Crystal  System  Theory  Centre-to-ligand Ru–O distance [angstrom]  Minimum O-Ru-O angle [deg]  Widest O–Ru–O angle [deg]
gaseous Ru(OAc)2  name: bis(acetato)ruthenium  ωB97X-D3(BJ)  2.081  63  180